Computed values

With transition-state theory on r²SCAN+rVV10, we obtain for the reaction Si-O + HCl → Si-Cl + H-O of one molecule with one Si-O bond in amorphous SiOₓ with x = 1.75 (modelled as Si40O70) (at one 1.63 Å bond picked as typical, with the attacked Si bonded to 4 O, and the leaving O to 2 Si at an angle of 137° to the bond) (remark: not checked against measurements; the glass is a bond-switching model; rough, as the saddle's unstable mode wasn't resolved; no tunnelling or back reaction) a decadic logarithm of the kinetic prefactor in s⁻¹ with the zero-point vibrational term at 25 °C of 11.3, a log10(k/s⁻¹) at 400 °C, with the molecule already next to the bond of -1.4, a reaction rate per bond at 400 °C in equilibrium with a gas reservoir at 1 bar (log10 of the value in s⁻¹) of -6.5, a decadic logarithm of the kinetic prefactor in s⁻¹ with the zero-point vibrational term at 400 °C of 11.4, a log10(k/s⁻¹) at 900 °C, with the molecule already next to the bond of 4.1 and a reaction rate per bond at 900 °C in equilibrium with a gas reservoir at 1 bar (log10 of the value in s⁻¹) of -1.6.
Calculations on the aqueous cleavage of the In-O bond of InCl2(H2O)-OIn(OH)2(H2O) (a cluster model of In2O3) by HF with H3O⁺ (3 further explicit waters, etchant at 1 mol/L, its parts already together, an alternative to the lowest path found, a path on which the metal first binds the new group) with ωB97M-V/C-PCM//B3LYP-D4 (remark: this method missed its lab check; rough, as a constrained structure stands in for a saddle; a structure keeps a stray imaginary mode; the metal has fewer neighbors than in many solids, so may react far more easily than its film; the metal may hold too few waters; ωB97M-V's barriers on metals are below measured ones; forms with a further bridge, which can be much lower, were left out) yield an overall free-energy barrier ΔG‡ (25 °C, largest climb from the reactants or any earlier minimum) of 67.6 kJ mol⁻¹.